Calculated properties

We ran PBEsol ΔSCF on r²SCAN+rVV10 geometries on a surface W atom (bonded to 10 W, and to Si of the adsorbate; level with the adsorbate-free surface's top heavy atom) beside reacted Si2Cl6 (split into ClSi (on W), Cl2Si (on W) and 3 × Cl (on W)) on adsorbate-free W(110) (surface coverage 0.88 nm⁻²) (remark: its lab check passed, but had no case like this; other products may be lower) and found that its BE(W 4f7/2) relative to the Fermi edge with single-line experimental calibration is 31.09 eV and its W 4f7/2 binding energy shift relative to the substrate peak is -0.30 eV.